| crystal | space group | case | experimental value | functional | work function [eV] |
|---|---|---|---|---|---|
| orthorhombic LaAu(0 1 0) slab | No. 63 | 5.7-Å-thick slab | - | vdW-DF | 1.99 |
| orthorhombic diantimony tritelluride (Sb2Te3) | No. 71 | (0 1 0) facet, 9.4-Å-thick slab | Sb2Te3 (R-3m): work function 4.45 eV (bulk material value) | LDA | 4.46 |
| monoclinic TaWS4 | No. 6 | ultrathin sheet, 2-layer-thick film | - | LDA | 6.18 |
| tetragonal LiGe(0 0 1) slab | No. 141 | 17.1-Å-thick slab | - | PBE | 3.11 |